## trigonal InAl2N3 (P-3m1), (0001) plane strained biaxially by +2%
mBJ results
calculated smallest direct gap: 3.200 eV

## hexagonal MoSi2
r²SCAN0 results
calculated smallest direct gap: 1.960 eV

## tetragonal Sn3ZnO4 (P4mm), under an applied pressure of 2 GPa
HSE06@PBE results
calculated smallest direct gap: 2.290 eV

## KGe3P3 (Pmc21)
DFT-r2SCAN results
calculated smallest direct gap: 1.672 eV